First-principles data

With rev-vdW-DF2//r²SCAN+rVV10, we obtain for the reaction O-H* + Mo(cht)(CO)3 → O-Mo(CO)3(cht·H)* (Mo(cht)(CO)3 = tricarbonyl(cycloheptatriene)molybdenum) on hydroxylated monoclinic ZrO2(-111), with 4.5 bridging OH per nm² (1.33 nm² cell) (remark: not checked against measurements) a reaction energy from the separated reactants to the adsorbed products of -0.49 eV. Calculations on (cyclopentadienyl)tris(dimethylamido)hafnium adsorbed on a full inhibitor layer of butyltrihydroxysilane (bound by Si(nBu)(OH)3 → SiC4H11O3* + ½ H2; 5.4 per nm²) on clean (111) facet of Cu (1.48 nm² surface unit cell, gas-phase pressure of 10 Pa) with transition-state theory on rev-vdW-DF2//r²SCAN+rVV10 (remark: not checked against measurements; the reference layer relaxed to a lower form; with estimated vibrations) yield a log₁₀ of the equilibrium fractional surface coverage of the undissociated molecule at 250 °C, reactions excluded of -11.5. With HSE06-D3(BJ)//r²SCAN+rVV10, we obtain for the reaction Ru(EtCp)* + H2 → RuH* + EtCpH on amorphous WO3 with 4.1 OH per nm² (a model of tungsten's native oxide), carrying the product of O-H* + Ru(EtCp)(NC4H4) → O-Ru(EtCp)* + pyrrole (1.46 nm² cell) (remark: not checked against measurements; one patch of a glass that a learned potential made; the reference surface relaxed to a lower form) a reaction energy from the separated reactants to the adsorbed products of 0.24 eV and a reaction energy from the separated reactants to the separated products, with the surface annealed of 2.98 eV. Calculations on the reaction Ru(dmpd)* + H2 → RuH* + Hdmpd on Cu2O(100) with 5.6 bridging OH per nm² (a model of copper's native oxide), carrying the product of O-H* + Ru(dmpd)2 → O-Ru(dmpd)* + Hdmpd (1.43 nm² cell, gas at 10 Pa) with transition-state theory on optB88-vdW//r²SCAN+rVV10 (remark: not checked against measurements; a bond of the adsorbed molecule is much longer than in the gas; a spin crossing wasn't calculated; the precursor's own reaction is doubtful; the product can fall back, so it assumes a further step that takes 1 s; the reference surface relaxed to a lower form) yield a log10 of the net rate per site in s⁻¹ at 150 °C, ignoring competing reactions of -10.0, a log10 of the net rate per site in s⁻¹ at 250 °C, ignoring competing reactions of -10.1, a log10 of the net rate per site in s⁻¹ at 350 °C, ignoring competing reactions of -9.9 and a log10 of the net rate per site in s⁻¹ at 450 °C, ignoring competing reactions of -7.5. With optB88-vdW//r²SCAN+rVV10, we obtain for tricarbonyl(trimethylenemethane)ruthenium adsorbed on a full inhibitor layer of p-toluidine (bound by toluidine → C7H8N* + ½ H2; 5.6 per nm²) on clean (100)-oriented TiN surface (lateral cell area: 1.78 nm²) (remark: not checked against measurements; its electronic state is in doubt) a molecular adsorption energy (negative if bound) of -0.48 eV. With transition-state theory on optB88-vdW//r²SCAN+rVV10, we obtain for the reaction MoO2Cl2 → MoO2Cl* + Cl* at a full inhibitor layer of butylphosphonic acid (bound by BuPO3H2 → PC4H10O3* + ½ H2; 4.8 per nm²) on clean (111) facet of Pt (1.67 nm² surface unit cell, gas-phase pressure of 10 Pa) (remark: not checked against measurements; from a constrained structure, not a true saddle; the top may be a constrained point on the way into the layer; with estimated vibrations) a lg(k/s⁻¹) for the reaction starting from the adsorbed state, 400 °C of 1.0. Calculations on tetrakis(dimethylamido)hafnium adsorbed on clean (101̄0) facet of Ru (0.92 nm² surface unit cell, gas-phase pressure of 10 Pa) with transition-state theory on optB88-vdW//r²SCAN+rVV10 (remark: not checked against measurements; crowded by its periodic images; its electronic state is in doubt; r2SCAN+rVV10's magnetism here may be an artefact) yield a log₁₀ of the equilibrium fractional surface coverage of the undissociated molecule at 250 °C, reactions excluded of 0.0. Calculations on the reaction C6H6N* + H2O → aniline + OH* at a full inhibitor layer of aniline (bound by aniline → C6H6N* + ½ H2; 2.7 per nm²) on clean (110) facet of W (lateral cell area: 1.48 nm²) with RPBE//r²SCAN+rVV10 (remark: r2SCAN+rVV10 missed its lab check on layers' densities and losses) yield a reaction barrier from the adsorbed state of 0.79 eV, a transition-state energy relative to the separated reactants of 0.69 eV, a reaction energy from the separated reactants to the adsorbed products of -0.25 eV, an E(separated products) − E(separated reactants) of -0.19 eV and a product desorption energy of 0.06 eV. With transition-state theory on ωB97M-V//r²SCAN+rVV10, we obtain for the reaction O-H* + ZrCp(NMe2)3 → O-Zr(C5H5)(NMe2)2* + HNMe2 (ZrCp(NMe2)3 = (cyclopentadienyl)tris(dimethylamido)zirconium) at a full inhibitor layer of (dimethylamino)trimethylsilane (bound by SiMe3(NMe2) + H* → SiC3H9* + C2H7N; 2.8 per nm²), less one molecule per cell, on amorphous SiO₂ surface bearing 4.1 OH groups per nm² (1.45 nm² surface unit cell, gas-phase pressure of 10 Pa) (remark: not checked against measurements; an unconfirmed saddle; one patch of a glass that a learned potential made; the slab has a lower form; with estimated vibrations) an Arrhenius activation energy of the reaction from the adsorbed state at 250 °C of 0.09 eV, a lg(k/s⁻¹) for the reaction starting from the adsorbed state, 250 °C of 10.8, a log10(k_rev/s⁻¹) at 250 °C of 8.2 and a log10 of the fraction of impinging molecules that react at 250 °C of -1.3. With transition-state theory on rev-vdW-DF2//r²SCAN+rVV10, we obtain for bis(ethylcyclopentadienyl)ruthenium adsorbed on θ-TaN(0001) with every next-layer N site taken by NH (0.89 nm² surface unit cell, gas-phase pressure of 10 Pa) (remark: not checked against measurements; a structure isn't fully relaxed; crowded by its periodic images; its electronic state is in doubt) a log₁₀ of the equilibrium fractional surface coverage of the undissociated molecule at 250 °C, reactions excluded of -5.9. Calculations on the reaction Ru(acac)2(CO)2 → Ru(acac)(CO)2* + acac* (Ru(acac)2(CO)2 = bis(acetylacetonato)dicarbonylruthenium) on bare Co(0001) (1.47 nm² cell, gas at 10 Pa) with transition-state theory on r²SCAN+rVV10 (remark: this method missed its lab check on sticking probabilities; a higher saddle may lie on the way; crowded by its periodic images; the adsorbed molecule has a nearly broken bond) yield a log10 of the pre-exponential factor for the reaction from the adsorbed state in s⁻¹ at 250 °C of 13.9 and a lg(k/s⁻¹) for the reaction starting from the adsorbed state, 250 °C of 4.1. Calculations on tetrakis(dimethylamido)hafnium adsorbed on H-capped germanium (100)-(2×1) surface, one H on each atom of the dimers (lateral cell area: 1.28 nm²) with transition-state theory on r²SCAN+rVV10 (remark: not checked against measurements) yield a log10 of the rate constant for non-dissociative desorption in s⁻¹ at 150 °C of 11.8. Calculations on MoCl5 adsorbed on a full inhibitor layer of (dimethylamino)trimethylsilane (bound by SiMe3(NMe2) + H* → SiC3H9* + C2H7N; 2.8 per nm²) on OH-terminated wurtzite ZnO(0001) with a bridging hydroxyl density of 5.6 nm⁻² (1.44 nm² surface unit cell, gas-phase pressure of 10 Pa) with transition-state theory on rev-vdW-DF2//r²SCAN+rVV10 (remark: not checked against measurements; the polar slab has an unscreened field; with estimated vibrations) yield a log₁₀ of the equilibrium fractional surface coverage of the undissociated molecule at 400 °C, reactions excluded of -10.3. Calculations on the reaction GaCl3 → GaCl2* + Cl* at a full inhibitor layer of aniline (bound by aniline + OH* → C6H6N* + H2O; 4.2 per nm²), less one molecule per cell, on amorphous HfO₂ surface bearing 6.7 OH groups per nm² (1.19 nm² surface unit cell, gas-phase pressure of 10 Pa) with transition-state theory on rev-vdW-DF2//r²SCAN+rVV10 (remark: not checked against measurements; one patch of a glass that a learned potential made; with estimated vibrations) yield a lg(k/s⁻¹) for the reaction starting from the adsorbed state, 250 °C of 6.3. Calculations on the reaction [C2H3O2]* + MoO2Cl2 → Cl* + [C2H3O2]MoO2Cl* at a full inhibitor layer of acetic acid (bound by AcOH + OH* → C2H3O2* + H2O; 4.1 per nm²), less one molecule per cell, on amorphous MoO3 with 4.1 OH per nm² (a model of molybdenum's native oxide) (1.46 nm² cell, gas at 10 Pa) with transition-state theory on HSE06-D3(BJ)//r²SCAN+rVV10 (remark: not checked against measurements; a structure isn't fully relaxed; from a constrained structure, not a true saddle; one patch of a glass that a learned potential made; the reference layer relaxed to a lower form; with estimated vibrations) yield a lg(k/s⁻¹) for the reaction starting from the adsorbed state, 400 °C of 10.3. Calculations on the reaction Ru(EtCp)2 → C14H17Ru* + H* (by C-H scission, and then H2O leaves to the gas; Ru(EtCp)2 = bis(ethylcyclopentadienyl)ruthenium) at a full inhibitor layer of (dimethylamino)trimethylsilane (bound by SiMe3(NMe2) + H* → SiC3H9* + C2H7N; 2.8 per nm²) on Co native oxide surface model: wurtzite CoO(0001), 5.7 OH/nm², all bridging (lateral cell area: 1.40 nm²) with HSE06-D3(BJ)//r²SCAN+rVV10 (remark: not checked against measurements; from a constrained structure, not a true saddle; the highest top is that of the by-product's leaving; the true top may be higher) yield a transition-state energy relative to the separated reactants of 2.46 eV, a reaction barrier from the adsorbed state of 3.11 eV and an energy of an earlier top, at which the bonds change (relative to the separated reactants) of 1.92 eV. With transition-state theory on HSE06-D3(BJ)//r²SCAN+rVV10, we obtain for the reaction O-H* + MoO2Cl2 → O-MoOCl2(OH)* on hydroxyl-covered hexagonal La₂O₃(0001) (OH coverage 10.0 nm⁻²) (1.20 nm² surface unit cell, gas-phase pressure of 10 Pa) (remark: r2SCAN+rVV10 missed its lab check on sticking probabilities; a higher saddle may lie on the way; includes a surface proton's move; other bonds change too; the saddle may be that of another motion; the slab has a lower form; the surface has many forms, and lower ones may exist; with estimated vibrations) a lg(k/s⁻¹) for the reaction starting from the adsorbed state, 250 °C of 3.9. Calculations on the reaction [C8H17O3P]H* + Hf(NMe2)4 → [C8H17O3P]Hf(NMe2)3* + HNMe2 (Hf(NMe2)4 = tetrakis(dimethylamido)hafnium) at a full inhibitor layer of octylphosphonic acid (bound by OctPO3H2 + NH2* → PC8H18O3* + NH3; 4.3 per nm²), less one molecule per cell, on amorphous Si3N4 with 4.3 NH2 and 4.3 NH per nm² (1.16 nm² cell, gas at 10 Pa) with transition-state theory on ωB97M-V//r²SCAN+rVV10 (remark: not checked against measurements; its edge-sharing tetrahedra may be unusually reactive; one patch of a glass that a learned potential made; the reference layer relaxed to a lower form; the slab has a lower form; with estimated vibrations) yield an Ea for desorption of the gaseous product (Arrhenius, 250 °C) of 0.68 eV and a log10(k_des/s⁻¹) of the gaseous product at 250 °C of 11.6. Calculations on the initial uptake of GeCl4 with no inhibitor on Si(110) with one H on each top Si atom versus amorphous SiO₂ with 4.1 OH per nm² (precursor supplied at 10 Pa) with transition-state theory on r²SCAN+rVV10 (no better than guessing on published processes) (remark: this method missed its lab check on sticking probabilities; first steps on ideal surfaces, not a film's selectivity; one patch of a glass that a learned potential made; the limits are for a further step that takes 1 s or no time; the reference surface relaxed to a lower form; the slab has a lower form; this approach missed its lab check on selectivity; uptake on SiO2 may be too high) yield a lower limit of log10 of the uptake rate on H-terminated Si(110) over that on SiO₂ at 400 °C of -12.4, a lower limit of log10 of the uptake rate on H-terminated Si(110) over that on SiO₂ at 500 °C of -10.7, a lower limit of log10 of the uptake rate on H-terminated Si(110) over that on SiO₂ at 600 °C of -9.4, an upper bound on log10 of the ratio of the uptake rate on H-terminated Si(110) to that on SiO₂ at 400 °C of -7.9, an upper bound on log10 of the ratio of the uptake rate on H-terminated Si(110) to that on SiO₂ at 500 °C of -6.8 and an upper bound on log10 of the ratio of the uptake rate on H-terminated Si(110) to that on SiO₂ at 600 °C of -5.9. With rev-vdW-DF2//r²SCAN+rVV10, we obtain for trichloro(cyclopentadienyl)hafnium adsorbed on native-oxide model for ruthenium consisting of a disordered RuO₂ layer on Ru(0001) with 3.8 OH per square nanometre (lateral cell area: 1.57 nm²) (remark: not checked against measurements; a structure isn't fully relaxed; includes a change of the surface's moments; its electronic state is in doubt; one patch of a glass that a learned potential made) a molecular adsorption energy (negative if bound) of -1.59 eV. With transition-state theory on rev-vdW-DF2//r²SCAN+rVV10, we obtain for H2 adsorbed on AlN(0001), with NH2 on three in four of the top Al atoms and NH3 on the rest, carrying the product of Mo(PhEt)2 → Mo(PhEt)* + PhEt (lateral cell area: 1.00 nm²) (remark: not checked against measurements; its electronic state is in doubt; the polar slab has an unscreened field; the precursor's own reaction is doubtful) a log10 of the rate constant for non-dissociative desorption in s⁻¹ at 150 °C of 12.2, a log10 of the rate constant for non-dissociative desorption in s⁻¹ at 250 °C of 12.2, a log10 of the rate constant for non-dissociative desorption in s⁻¹ at 350 °C of 12.1 and a log10 of the rate constant for non-dissociative desorption in s⁻¹ at 450 °C of 12.1. With rev-vdW-DF2//r²SCAN+rVV10, we obtain for the reaction [C4H9S]* + HfCl4 → Cl* + [C4H9S]HfCl3 at a full inhibitor layer of butanethiol (bound by BuSH → C4H9S* + ½ H2; 5.0 per nm²) on (110)-oriented Mo with a (2×1) superstructure of O in threefold hollows (one O per two surface Mo atoms) (lateral cell area: 1.82 nm²) (remark: not checked against measurements; from a constrained structure, not a true saddle; the products lie above the transition state; the top may be a constrained point on the way into the layer) a transition-state energy relative to the separated reactants of 1.01 eV. Calculations on the reaction Si-H* + RuCp2 → Si-Ru(C5H5)* + CpH (with further changes of bonds; RuCp2 = bis(cyclopentadienyl)ruthenium) on Si₀.₅Ge₀.₅(100)-(2×1) with the dangling bond of each dimer atom saturated by one H (1.22 nm² surface unit cell, gas-phase pressure of 10 Pa) with transition-state theory on optB88-vdW//r²SCAN+rVV10 (remark: r2SCAN+rVV10 missed its lab check on sticking probabilities; one random arrangement of the alloy) yield an Arrhenius activation energy of the reaction from the adsorbed state at 250 °C of 1.65 eV, a lg(k/s⁻¹) for the reaction starting from the adsorbed state, 250 °C of -3.1, a log10(k_rev/s⁻¹) at 250 °C of 12.1 and a log10 of the fraction of impinging molecules that react at 250 °C of -13.7. With transition-state theory on rev-vdW-DF2//r²SCAN+rVV10, we obtain for the reaction O-H* + MoCp2H2 → O-MoH(C5H5)2* + H2 (MoCp2H2 = bis(cyclopentadienyl)dihydridomolybdenum) on amorphous Ta₂O₅ surface bearing 4.7 OH groups per nm² (1.27 nm² surface unit cell, gas-phase pressure of 10 Pa) (remark: this method missed its lab check on sticking probabilities; a lower path may exist; a structure isn't fully relaxed; one patch of a glass that a learned potential made; the slab has a lower form) a log10 of the net rate per site in s⁻¹ at 150 °C, ignoring competing reactions of -3.6, a log10 of the net rate per site in s⁻¹ at 250 °C, ignoring competing reactions of -3.1, a log10 of the net rate per site in s⁻¹ at 350 °C, ignoring competing reactions of -2.7 and a log10 of the net rate per site in s⁻¹ at 450 °C, ignoring competing reactions of -2.4. With r²SCAN+rVV10, we obtain for tetrakis(dimethylamido)hafnium adsorbed on a full inhibitor layer of aniline (bound by aniline → aniline*; 1.3 per nm²) on clean (111) facet of Ir (lateral cell area: 1.59 nm²) (remark: not checked against measurements) a molecular adsorption energy (negative if bound) of -1.36 eV. Calculations on the reaction O-H* + MoO2(acac)2 → O-MoO2(acac)* + Hacac (MoO2(acac)2 = bis(acetylacetonato)dioxomolybdenum) at a full inhibitor layer of acetic acid (bound by AcOH + OH* → C2H3O2* + H2O; 5.4 per nm²) on amorphous Al₂O₃ surface bearing 7.2 OH groups per nm² (lateral cell area: 1.11 nm²) with r²SCAN+rVV10 (remark: not checked against measurements; crowded by its periodic images; one patch of a glass that a learned potential made; the inhibitors move aside, over an unknown barrier; the reference layer relaxed to a lower form; the slab has a lower form) yield a reaction barrier from the adsorbed state of 2.72 eV.